## Mg3CdZn2S6 (P3m1, trigonal), lattice fixed to that of Mg3CdZn2Se6
HSE06@PBE results
computed band gap: 2.4 eV

## ordered Ta0.5Nb0.5O2 (Cmmm, orthorhombic)
AM05 results
density of states within about 0.2 eV of the Fermi level: 0.466 states/eV per atom